crystal; symmetry; case; theory; remark; result; experiment
FeVO₃ (iron vanadium oxide); P2₁/c; -; r2SCAN+U; -; "shear modulus 93 GPa; Young's modulus 245 GPa"; -
Na2LiTi3H3F18; P1; -; DFT-r2SCAN; -; energy of formation -3.09 eV per atom; -
Ba₆Ni₂O₉ (barium nickel oxide); Pmmm; -; DFT-r2SCAN; -; volume 17.1 Å³ per atom; -
CaV2TcO8; C2/m; -; DFT-HSE06; -; theoretical band gap 2.88 eV; -
Co₃B₂ (cobalt boride); Pnma; -; DFT-r2SCAN; the magnetic order is undecided; "largest atomic moment 1.47 μB; magnetisation 0.00 T; size of the spin polarisation at Fermi level 0.00 %; lead of parallel spins over the best other order -5 meV per magnetic atom"; -
Nb₄Fe₂Ge (niobium iron germanide); P6/mmm; double counting: fixed, bands: r2scan, kelvin: 600; r2SCAN+DMFT at 600 K with a fixed double counting; -; magnetic ions' share of the states at the poorer edge of the gap by DMFT, taken as 0 if there is no gap or a wide band sets it 0.00 %; -
GeIrO₃; Pmma; -; DFT-r2SCAN; the magnetic order is undecided; net moment 0.00 μB per atom; -
La2Er2Mg2InAl; P-4m2; species: O2; DFT-r2SCAN; -; "energy given off on taking up O2 13.12 eV per molecule; mass that the first step takes up as O2 3.0 %"; -
SrMnO₂ (strontium manganese oxide); P6₃mc; -; DFT-HSE06; -; theoretical least direct gap 3.04 eV; -
BaMnIrO₆ (barium manganese iridium oxide); P3̄1c; -; DFT-r2SCAN; -; volume 14.4 Å³ per atom; -
Ti₃BC₂; Cmcm; (0 1 0) slab; DFT-r2SCAN; -; surface energy 2.16 J/m²; -
TiTcO₄ (titanium technetium oxide); P4̄2₁m; -; DFT-HSE06; -; mean altermagnetic splitting in HSE06 0.074 eV; -
La2NbO5; P4/m; -; DFT-r2SCAN; -; "density 6.01 g/cm³; energy above competing phases 51 meV/atom; cohesive energy 6.98 eV/atom; states at Fermi level 0.07 per eV per atom"; -
FrDy₂AlO₅ (francium dysprosium aluminum oxide); R32; -; DFT-r2SCAN; 4f moments left out; net moment 0.00 μB per atom; -
Gd₂IrO₅ (gadolinium iridium oxide); Pnma; -; DFT-r2SCAN; -; energy of formation -2.53 eV per atom; -
β-iron monoselenide; P4/nmm; -; r2SCAN+rVV10; -; "density 5.33 g/cm³; cohesive energy 4.20 eV/atom"; density 6.7 g/cm³ (300 K), cohesive energy 707 kJ/mol, or 3.66 eV per atom (heats of formation)